{"formula": "ordered Mg0.5Zn0.5O", "sg": "P3m1", "case": "+2.4% biaxial strain in the (0001) plane", "xc": "DFT (PBE)", "lattice strain Δd/d0 of the (0001) planes [%]": -2.767}
{"formula": "Sn2Au3Co3", "sg": "Amm2", "case": "-2% uniaxial strain along [100]", "xc": "DFT (PBEsol)", "DOS within ~0.2 eV of EF [states/eV per atom]": 1.141, "spin polarization P close to the Fermi level [%]": -63.16, "maximum spin magnetic moment on a single atom [μB]": 1.566}
{"formula": "ordered Ge0.5Si2.5N4", "sg": "Pm", "case": "-3% uniaxial strain along [010]", "xc": "HSE06@PBE", "calculated minimum direct band gap [eV]": 5.666}
{"formula": "ordered Cd0.5Zn0.5S", "sg": "P-6m2", "xc": "rVV10", "a-axis lattice constant [Å]": 4.064, "c [Å]": 14.25, "theoretical density [g/cm^3]": 3.944, "mean nearest-neighbour distance [Å]": 2.401}
{"formula": "Sc2InGaO6", "sg": "R3", "case": "+1.5% biaxial strain in the (0001) plane, other dimensions held", "xc": "DFT (PBEsol)", "remark": "doubtful", "orientationally averaged effective hole mass (harmonic average) [m₀]": 2.406}
{"formula": "Sn3Lu5", "sg": "P63/mcm", "xc": "AM05", "remark": "doubtful: the average over energy may be far from the value at the Fermi level itself, and can even change the other way", "DOS within ~0.4 eV of EF [states/eV per atom]": 0.567}
{"formula": "MoZrC2", "sg": "P4/mmm", "case": "-1.5% biaxial strain in the (001) plane", "xc": "r2SCAN meta-GGA", "lattice strain Δd/d0 of the (001) planes [%]": 0.675}
{"formula": "InCo4Fe2Sb", "sg": "R-3m", "case": "+2.25% shear strain between [11-20] and [1-100]", "xc": "DFT (PBE)", "mean nearest-neighbour distance [Å]": 2.551, "shortest Fe nearest-neighbour distance [Å]": 2.532, "d_max from Fe to its first coordination shell [Å]": 3.054}
{"formula": "In14CoMn6Hf9", "sg": "Fm-3m", "xc": "DFT (PBE)", "volume [Å3/atom]": 20.0}
{"formula": "CsMn3P5O19", "sg": "Cm", "xc": "PBE+U", "volume [Å3/atom]": 14.0}
{"formula": "half-Heusler titanium nickel tin", "sg": "F-43m", "case": "+2.25% biaxial strain in the (001) plane", "xc": "SCAN", "calculated Eg [eV]": 0.41}
{"formula": "graphite (carbon)", "sg": "P63/mmc", "xc": "optB88-vdW", "bulk modulus K [GPa]": 166, "experimental value": "bulk modulus 35.8 GPa (graphite, single crystal, 298 K, Reuss value from single-crystal elastic constants)"}
{"formula": "InBNP", "sg": "P3m1", "xc": "MACE-MPA-0 (machine-learned potential)", "C44 [GPa]": 27.49, "Poisson's ratio (Hill)": 0.283, "polycrystalline longitudinal elastic wave velocity vl [km/s]": 5.065, "aggregate shear-wave velocity VS [km/s]": 2.784, "Debye temperature from elastic constants [K]": 381.5}
{"formula": "TaNb3N4", "sg": "P-6m2", "xc": "DFT (PBEsol)", "formation enthalpy [eV atom⁻¹]": -1.37}
{"formula": "ordered SrHf0.5Zr0.5N2", "sg": "C2/m", "case": "+4.5% uniaxial strain along [100], other dimensions held", "xc": "DFT (PBEsol)", "remark": "doubtful: the gap is so narrow that the bands may be crossed or inverted", "calculated minimum direct band gap [eV]": 0.471}
{"formula": "Al3B3N5Sb", "sg": "Cm", "xc": "DFT (PBEsol)", "volume [Å3/atom]": 11.1}
{"formula": "In2Ag9Au", "sg": "Cmmm", "case": "+1.6% uniaxial strain along [100]", "xc": "r2SCAN meta-GGA", "remark": "doubtful", "elastic strain energy [meV per atom]": 1.617}
{"formula": "Mo3Ru4", "sg": "R-3m", "xc": "PET-OMat-S (machine-learned potential)", "formation enthalpy [eV atom⁻¹]": 0.13}
{"formula": "ordered Si0.5Ge0.5", "sg": "Pmma", "case": "+1% biaxial strain in the (001) plane", "xc": "DFT (PBEsol)", "minimum optical phonon frequency ω_min at the Γ point (imaginary modes negative) [cm⁻¹]": 94.68}
{"formula": "Al5GaN6", "sg": "P31m", "case": "+2% biaxial strain in the (11-20) plane, other dimensions held", "xc": "DFT (PBE)", "calculated Eg [eV]": 3.31}
{"formula": "GaIn2NAs2", "sg": "P3m1", "case": "at 4.5 GPa", "xc": "DFT (PBE)", "volume [Å3/atom]": 21.8}
{"formula": "Al3GaIn2P6", "sg": "P-4m2", "case": "-1% biaxial strain in the (110) plane", "xc": "PET-OMat-S (machine-learned potential)", "elastic strain energy [meV per atom]": 1.554, "mean in-plane normal stress in the tension-positive convention [GPa]": -1.128}
{"formula": "h-boron nitride", "sg": "P63/mmc", "case": "started as P63/mmc", "xc": "DFT-LDA", "remark": "doubtful: it includes the strain energy of another functional's geometry", "total energy with respect to the Fmm2 structure [meV per atom]": -0.240}
{"formula": "AuBSe2", "sg": "P3m1", "xc": "DFT (PBEsol)", "formation enthalpy [eV atom⁻¹]": 0.24}
{"formula": "CoRu2Sc3Ge3", "sg": "Amm2", "xc": "DFT (PBE)", "formation enthalpy [eV atom⁻¹]": -0.73}
{"formula": "ordered In0.5Ga0.5Te", "sg": "I222", "case": "-4.5% biaxial strain in the (001) plane", "xc": "vdW-DF-C09", "elastic strain energy [meV per atom]": 25.14, "mean in-plane normal stress in the tension-positive convention [GPa]": -3.180}
{"formula": "ordered In0.75Ga0.25P", "sg": "Cm", "case": "-1.5% biaxial strain in the (001) plane", "xc": "PET-OMat-S (machine-learned potential)", "elastic strain energy [meV per atom]": 4.085, "mean in-plane normal stress in the tension-positive convention [GPa]": -1.776}
{"formula": "ordered Mg0.5Cd0.5Al2O4", "sg": "F-43m", "xc": "DFT-LDA", "calculated minimum direct band gap [eV]": 3.561}
{"formula": "PtSe2", "case": "sheet", "xc": "DFT (PBE)", "EA [eV]": 4.38}
{"formula": "VAlTe4", "case": "two-dimensional structure, +1.6% biaxial strain in its plane", "xc": "DFT (PBE)", "calculated Eg [eV]": 0.00}
{"formula": "thortveitite-type indium disilicate", "xc": "DFT (PBE)", "⟨d⟩ from the Si site to its 4 NNs [Å]": 1.643}
{"formula": "MgCo6Ge6", "sg": "P6/mmm", "xc": "RPBE", "DOS within ~0.4 eV of EF [states/eV per atom]": 0.550}